First-principles data

Compound & System & Method & Remark & C_Q (e²qQ/h) of ⁷¹Ga [MHz] \\
\hline
non-crystalline Ga₂O₃ & Ga atom (bonded to 5 O at 1.83 to 2.16 Å), defect-free, quenched sample 4 & HSE06 on r2SCAN geometries & such values missed their lab check; a learned potential made the glass & -21.4 \\
amorphous InGaZnO4 (cooled at 270 K/ps) & Ga atom (bonded to 4 O at 1.82 to 1.94 Å), defect-free, quenched sample 2 & r2SCAN with semicore states & such values missed their lab check; a learned potential made the glass & 22.5 \\
amorphous InGaZnO_x (In/Ga/Zn molar ratio 1/2/1) & Ga atom (bonded to 4 O; 2.92 Å from the defect) at an O vacancy holding two H (charge 0; as two H on metals; the missing O was bonded to 1 In, 2 Ga and 1 Zn; nearest metals Zn at 1.9 Å, Ga at 2.0 Å, In at 2.2 Å, Ga at 3.0 Å and Ga at 3.2 Å) & LAK on r2SCAN geometries & such values missed their lab check; a learned potential made the glass; includes a lasting rearrangement of the glass & 14.3 \\
amorphous indium gallium oxide with an atomic In:Ga ratio of 3:1 & Ga atom (bonded to 4 O; 3.46 Å from the defect) at an O vacancy (charge 0; the missing O was bonded to 1 In and 2 Ga; nearest metals Ga at 1.5 Å, In at 1.9 Å, Ga at 2.4 Å, Ga at 2.7 Å and Ga at 3.5 Å) & HSE06 on r2SCAN geometries & such values missed their lab check; a learned potential made the glass & -17.5 \\